Relaxed structures from a DFT study of the etch step *Ga + *OH + HI(g) → *Ga-I + H2O(g) (HI turning OH into H2O) on hydroxylated β-Ga2O3(010), with 5.8 terminal OH and 5.8 bridging OH per nm²

They can include metastable forms, forms that only their symmetry keeps from distorting, and reference structures, such as a clean host or a free molecule. Many lattices were held, and may come from another functional. Learned potentials proposed many of the starting structures, and made any amorphous part.

A slab (48 Ga, 31 H, 1 I and 87 O atoms), relaxed in r2SCAN+rVV10 with the first 64 atoms held:
167
Lattice="11.595 0 0 -2.9132 11.8541 0 0 0 27.5" pbc="T T F"
H 0.086 2.013 6
H 5.876 2.017 6.003
H 3.481 5.823 6.08
H 9.279 5.826 6.08
H 0.776 6.104 6.14
H 6.575 6.106 6.142
H 3.143 9.469 6.338
H 8.938 9.467 6.337
O 2.661 6.245 6.365
O 8.458 6.245 6.366
O -0.102 5.953 6.536
O 5.697 5.956 6.537
O 2.764 10.25 6.752
O 8.56 10.249 6.751
O -0.211 1.915 6.909
O 5.583 1.913 6.912
H -0.789 7.461 7.334
H 5.008 7.463 7.335
H 4.661 0.448 7.402
H 10.461 0.448 7.402
H -1.98 11.414 7.382
H 3.818 11.414 7.382
H 4.384 3.201 7.571
H 10.173 3.206 7.567
Ga 0.117 4.928 8.009
Ga 5.914 4.929 8.009
Ga 2.827 6.977 7.999
Ga 8.624 6.977 8
O 1.466 0.061 8.066
O 7.263 0.061 8.067
O -1.32 7.886 8.054
O 4.477 7.888 8.054
O 1.3 11.826 8.139
O 7.098 11.827 8.137
O 1.547 3.789 8.156
O 7.344 3.789 8.156
O 4.306 3.982 8.152
O 10.102 3.982 8.155
O 1.374 8.075 8.207
O 7.172 8.075 8.207
Ga 1.709 9.922 8.244
Ga 7.506 9.922 8.243
Ga 1.116 1.959 8.26
Ga 6.912 1.959 8.261
Ga 2.921 4.041 9.534
Ga 8.717 4.042 9.535
Ga 4.236 1.048 9.645
Ga 10.034 1.049 9.644
O 2.686 2.036 9.598
O 8.483 2.036 9.598
O 0.06 5.902 9.586
O 5.857 5.903 9.587
O 2.857 5.961 9.554
O 8.654 5.961 9.555
Ga -0.029 7.827 9.558
Ga 5.768 7.827 9.558
O 0.17 9.835 9.603
O 5.967 9.835 9.604
Ga -1.381 10.825 9.586
Ga 4.416 10.825 9.586
O 2.834 9.941 9.747
O 8.632 9.941 9.747
O 0.026 1.931 9.768
O 5.823 1.93 9.769
O -1.293 7.892 11.045
O 1.549 3.853 11.143
O 7.341 3.853 11.136
O 4.151 3.977 11.069
O 9.946 3.971 11.055
Ga -0.035 4.835 11.075
Ga 5.762 4.849 11.09
Ga 2.897 6.997 11.081
Ga 8.699 7.005 11.079
O 4.508 7.877 11.053
O 1.328 8.01 11.141
O 7.123 8.006 11.146
O 4.276 0.05 11.195
O 10.074 0.048 11.194
Ga 1.331 1.876 11.225
Ga 7.121 1.874 11.225
Ga 1.551 9.99 11.216
Ga 7.347 9.989 11.221
O -1.402 11.817 11.162
O 4.394 11.818 11.161
Ga 2.993 4.041 12.599
Ga 8.776 4.048 12.574
O 0.047 5.901 12.58
O 5.834 5.887 12.62
O 2.823 5.959 12.611
O 8.611 5.965 12.603
Ga -0.125 7.821 12.577
Ga 5.679 7.813 12.584
Ga 4.348 1.064 12.745
Ga 10.154 1.07 12.739
O 2.772 2.067 12.667
O 8.566 2.058 12.667
O 0.096 9.806 12.654
O 5.901 9.796 12.656
O 2.711 9.927 12.748
Ga -1.479 10.811 12.72
Ga 4.325 10.803 12.715
O 0.173 1.94 12.753
O 5.957 1.952 12.757
O 8.508 9.926 12.756
O 10.088 3.996 14.017
O -1.418 7.854 14.034
O 4.392 7.874 14.046
O 4.266 3.997 14.104
Ga 0.072 4.9 14.109
Ga 5.865 4.862 14.149
Ga 2.802 6.987 14.142
Ga 7.219 1.886 14.247
O 1.63 3.913 14.215
O 7.446 3.913 14.177
Ga 8.596 6.956 14.158
O 1.23 7.949 14.16
O 7.041 7.951 14.19
Ga 1.439 9.97 14.236
O 4.278 0.044 14.274
O 10.08 0.041 14.265
Ga 1.414 1.883 14.269
Ga 7.254 9.97 14.252
O -1.44 11.818 14.275
O 4.383 11.815 14.262
Ga 9.004 3.995 15.539
O 2.804 2.131 15.611
Ga 3.113 4.003 15.597
O 0.112 5.956 15.639
Ga -0.299 7.853 15.552
Ga 5.506 7.881 15.553
O 0.051 9.698 15.611
O 5.862 9.727 15.618
O 0.036 1.96 15.679
O 5.885 2 15.707
O 8.573 2.161 15.659
O 2.87 5.933 15.678
O 8.657 5.89 15.705
O 5.925 5.963 15.66
O 2.741 9.866 15.714
Ga 10.012 1.025 15.84
O 8.544 9.901 15.774
Ga -1.394 10.813 15.842
Ga 4.375 10.787 15.827
Ga 4.258 1.039 15.858
H -0.037 2.751 16.249
H -0.34 5.465 16.369
H 3.352 6.443 16.394
H 9.196 6.408 16.384
H 6.43 1.793 16.489
H 5.529 5.55 16.452
H 2.203 10.203 16.465
H 8.001 10.316 16.49
O 10.346 4.039 16.883
O -1.378 7.517 17.036
O 4.347 7.692 16.998
O 1.554 11.826 17.309
O 4.421 11.787 17.341
O 7.282 11.84 17.312
H -1.771 8.299 17.437
O -1.212 11.549 17.476
H 0.677 11.715 17.724
H 6.406 11.715 17.716
H 0.904 0.164 17.754
H 10.06 3.999 17.8
H 3.553 11.753 17.774
H 4.732 7.575 17.871
I 4.122 4.026 18.026

A slab (48 Ga, 31 H, 1 I and 87 O atoms), relaxed in r2SCAN+rVV10 with the first 64 atoms held:
167
Lattice="11.595 0 0 -2.9132 11.8541 0 0 0 27.5" pbc="T T F"
H 0.086 2.013 6
H 5.876 2.017 6.003
H 3.481 5.823 6.08
H 9.279 5.826 6.08
H 0.776 6.104 6.14
H 6.575 6.106 6.142
H 3.143 9.469 6.338
H 8.938 9.467 6.337
O 2.661 6.245 6.365
O 8.458 6.245 6.366
O -0.102 5.953 6.536
O 5.697 5.956 6.537
O 2.764 10.25 6.752
O 8.56 10.249 6.751
O -0.211 1.915 6.909
O 5.583 1.913 6.912
H -0.789 7.461 7.334
H 5.008 7.463 7.335
H 4.661 0.448 7.402
H 10.461 0.448 7.402
H -1.98 11.414 7.382
H 3.818 11.414 7.382
H 4.384 3.201 7.571
H 10.173 3.206 7.567
Ga 0.117 4.928 8.009
Ga 5.914 4.929 8.009
Ga 2.827 6.977 7.999
Ga 8.624 6.977 8
O 1.466 0.061 8.066
O 7.263 0.061 8.067
O -1.32 7.886 8.054
O 4.477 7.888 8.054
O 1.3 11.826 8.139
O 7.098 11.827 8.137
O 1.547 3.789 8.156
O 7.344 3.789 8.156
O 4.306 3.982 8.152
O 10.102 3.982 8.155
O 1.374 8.075 8.207
O 7.172 8.075 8.207
Ga 1.709 9.922 8.244
Ga 7.506 9.922 8.243
Ga 1.116 1.959 8.26
Ga 6.912 1.959 8.261
Ga 2.921 4.041 9.534
Ga 8.717 4.042 9.535
Ga 4.236 1.048 9.645
Ga 10.034 1.049 9.644
O 2.686 2.036 9.598
O 8.483 2.036 9.598
O 0.06 5.902 9.586
O 5.857 5.903 9.587
O 2.857 5.961 9.554
O 8.654 5.961 9.555
Ga -0.029 7.827 9.558
Ga 5.768 7.827 9.558
O 0.17 9.835 9.603
O 5.967 9.835 9.604
Ga -1.381 10.825 9.586
Ga 4.416 10.825 9.586
O 2.834 9.941 9.747
O 8.632 9.941 9.747
O 0.026 1.931 9.768
O 5.823 1.93 9.769
O -1.292 7.893 11.046
O 1.549 3.851 11.144
O 7.341 3.854 11.135
O 4.151 3.978 11.069
O 9.947 3.972 11.055
Ga -0.034 4.836 11.075
Ga 5.761 4.85 11.091
Ga 2.899 6.996 11.082
Ga 8.7 7.006 11.078
O 4.508 7.878 11.051
O 1.329 8.01 11.143
O 7.124 8.007 11.146
O 4.277 0.048 11.196
O 10.073 0.048 11.195
Ga 1.331 1.875 11.225
Ga 7.12 1.876 11.223
Ga 1.551 9.988 11.219
Ga 7.349 9.99 11.222
O -1.402 11.816 11.162
O 4.393 11.819 11.159
Ga 2.992 4.038 12.6
Ga 8.776 4.051 12.573
O 0.048 5.902 12.581
O 5.833 5.887 12.623
O 2.821 5.956 12.61
O 8.611 5.968 12.603
Ga -0.124 7.821 12.579
Ga 5.68 7.813 12.582
Ga 4.348 1.058 12.748
Ga 10.151 1.068 12.74
O 2.772 2.062 12.665
O 8.566 2.061 12.666
O 0.099 9.804 12.658
O 5.902 9.798 12.656
Ga -1.477 10.808 12.719
Ga 4.326 10.8 12.708
O 0.17 1.938 12.752
O 5.953 1.955 12.753
O 2.711 9.927 12.753
O 8.508 9.928 12.759
O 10.086 3.997 14.018
O -1.418 7.853 14.034
O 4.389 7.877 14.031
O 4.262 3.993 14.103
Ga 0.073 4.899 14.109
Ga 2.808 6.977 14.145
Ga 7.218 1.897 14.237
O 1.628 3.91 14.214
O 7.443 3.918 14.177
Ga 5.858 4.862 14.154
Ga 8.593 6.957 14.159
O 1.238 7.948 14.168
O 7.041 7.958 14.192
Ga 1.448 9.961 14.248
O 4.38 11.827 14.247
O 4.287 0.037 14.279
O 10.072 0.043 14.269
Ga 1.41 1.882 14.265
Ga 7.255 9.97 14.258
O -1.44 11.816 14.272
Ga 9.002 4 15.539
O 2.798 2.122 15.601
Ga 3.114 3.997 15.604
O 0.111 5.955 15.641
Ga -0.302 7.851 15.552
Ga 5.497 7.882 15.55
O 0.052 9.695 15.613
O 5.847 9.73 15.62
O 0.035 1.96 15.679
O 5.878 2.008 15.691
O 8.566 2.165 15.661
O 2.872 5.926 15.683
O 8.652 5.891 15.705
O 5.91 5.971 15.655
Ga 10.009 1.031 15.844
O 2.749 9.875 15.76
O 8.542 9.912 15.785
Ga -1.391 10.815 15.84
Ga 4.382 10.822 15.809
Ga 4.255 1.045 15.857
H -0.035 2.752 16.25
H -0.345 5.46 16.368
H 3.374 6.433 16.39
H 9.192 6.413 16.384
H 6.416 1.868 16.49
H 5.567 5.576 16.479
H 2.203 10.311 16.465
H 8.001 10.339 16.498
O 10.345 4.039 16.882
O -1.392 7.515 17.03
O 4.442 7.554 17.041
O 1.583 11.807 17.291
O 7.29 11.839 17.308
H -1.811 8.293 17.413
O 4.444 11.759 17.36
H 4.049 8.329 17.452
O -1.166 11.564 17.464
H 0.988 0.238 17.739
H 0.708 11.685 17.709
H 6.421 11.709 17.724
H 10.058 4.021 17.8
H 3.56 11.786 17.762
I 4.111 3.967 18.019

A slab (48 Ga, 31 H, 1 I and 87 O atoms), relaxed in r2SCAN+rVV10 with the first 64 atoms held:
167
Lattice="11.595 0 0 -2.9132 11.8541 0 0 0 27.5" pbc="T T F"
H 0.086 2.013 6
H 5.876 2.017 6.003
H 3.481 5.823 6.08
H 9.279 5.826 6.08
H 0.776 6.104 6.14
H 6.575 6.106 6.142
H 3.143 9.469 6.338
H 8.938 9.467 6.337
O 2.661 6.245 6.365
O 8.458 6.245 6.366
O -0.102 5.953 6.536
O 5.697 5.956 6.537
O 2.764 10.25 6.752
O 8.56 10.249 6.751
O -0.211 1.915 6.909
O 5.583 1.913 6.912
H -0.789 7.461 7.334
H 5.008 7.463 7.335
H 4.661 0.448 7.402
H 10.461 0.448 7.402
H -1.98 11.414 7.382
H 3.818 11.414 7.382
H 4.384 3.201 7.571
H 10.173 3.206 7.567
Ga 0.117 4.928 8.009
Ga 5.914 4.929 8.009
Ga 2.827 6.977 7.999
Ga 8.624 6.977 8
O 1.466 0.061 8.066
O 7.263 0.061 8.067
O -1.32 7.886 8.054
O 4.477 7.888 8.054
O 1.3 11.826 8.139
O 7.098 11.827 8.137
O 1.547 3.789 8.156
O 7.344 3.789 8.156
O 4.306 3.982 8.152
O 10.102 3.982 8.155
O 1.374 8.075 8.207
O 7.172 8.075 8.207
Ga 1.709 9.922 8.244
Ga 7.506 9.922 8.243
Ga 1.116 1.959 8.26
Ga 6.912 1.959 8.261
Ga 2.921 4.041 9.534
Ga 8.717 4.042 9.535
Ga 4.236 1.048 9.645
Ga 10.034 1.049 9.644
O 2.686 2.036 9.598
O 8.483 2.036 9.598
O 0.06 5.902 9.586
O 5.857 5.903 9.587
O 2.857 5.961 9.554
O 8.654 5.961 9.555
Ga -0.029 7.827 9.558
Ga 5.768 7.827 9.558
O 0.17 9.835 9.603
O 5.967 9.835 9.604
Ga -1.381 10.825 9.586
Ga 4.416 10.825 9.586
O 2.834 9.941 9.747
O 8.632 9.941 9.747
O 0.026 1.931 9.768
O 5.823 1.93 9.769
O -1.291 7.89 11.047
O 4.493 7.897 11.025
O 1.546 3.85 11.141
O 7.331 3.851 11.148
O 4.141 3.983 11.086
O 9.941 3.969 11.059
Ga -0.036 4.834 11.081
Ga 5.751 4.847 11.098
Ga 2.89 6.998 11.071
Ga 8.7 7.011 11.065
O 1.324 8.006 11.136
O 7.125 8.023 11.131
O 4.283 0.045 11.195
O 10.064 0.06 11.203
Ga 1.329 1.882 11.229
Ga 7.113 1.873 11.238
Ga 1.556 9.989 11.22
Ga 7.353 10.011 11.215
O -1.398 11.82 11.156
O 4.394 11.815 11.17
Ga 5.675 7.835 12.512
Ga 2.98 4.044 12.64
Ga 8.766 4.044 12.579
O 0.034 5.885 12.6
O 5.832 5.916 12.617
O 2.816 5.969 12.593
O 8.593 5.959 12.575
Ga -0.109 7.804 12.572
O 0.109 9.787 12.649
O 2.78 2.055 12.662
O 8.553 2.071 12.691
O 5.903 9.813 12.676
O 2.726 9.896 12.746
O 8.52 9.948 12.742
Ga -1.451 10.81 12.709
Ga 4.315 10.814 12.733
Ga 4.351 1.05 12.755
Ga 10.142 1.082 12.753
O 0.167 1.935 12.76
O 5.963 1.927 12.776
O 10.029 4.05 14.048
O -1.408 7.858 14.021
O 4.381 7.881 14.001
O 4.206 4.1 14.143
Ga 0.064 4.855 14.129
Ga 8.628 6.942 14.117
Ga 2.807 6.955 14.138
O 7.09 7.98 14.1
O 1.619 3.889 14.188
O 7.376 3.942 14.24
Ga 5.816 4.925 14.176
O 1.237 7.926 14.173
Ga 1.461 9.922 14.246
Ga 7.294 10.009 14.237
O 10.061 0.058 14.292
Ga 1.442 1.887 14.264
Ga 7.196 1.883 14.306
O -1.423 11.811 14.262
O 1.392 11.832 14.254
O 4.373 11.792 14.309
Ga 5.646 7.861 15.341
O 2.863 2.09 15.567
O 8.58 2.171 15.645
Ga 8.93 4.03 15.569
Ga -0.329 7.851 15.557
O 0.049 9.684 15.605
O 5.842 1.933 15.693
O 0.062 1.987 15.662
O 0.121 5.945 15.671
O 2.86 5.982 15.728
O 8.558 5.957 15.688
O 5.786 6.077 15.728
O 5.843 9.627 15.703
Ga 4.256 0.951 15.843
Ga 3.132 3.968 15.766
O 2.762 9.802 15.766
O 8.53 9.916 15.765
Ga -1.392 10.812 15.828
Ga 10.033 1.08 15.872
Ga 4.379 10.768 15.868
H 5.71 2.775 16.193
H 1.99 6.065 16.164
H 0.342 2.504 16.444
H -0.377 5.445 16.385
H 5.314 5.446 16.406
H 9.105 6.456 16.371
H 2.221 10.205 16.493
H 8.003 10.374 16.476
O 4.795 4.107 16.801
O 10.174 4.166 16.937
O -1.416 7.528 17.028
O 1.579 11.747 17.293
O 7.341 11.822 17.285
H -1.765 8.317 17.456
O -1.187 11.517 17.469
O 4.595 11.553 17.469
H 4.552 4.049 17.735
H 0.708 11.62 17.714
H 6.467 11.686 17.7
H 0.942 0.131 17.784
H 6.682 0.097 17.776
H 9.88 4.28 17.844
I 1.757 3.933 18.133
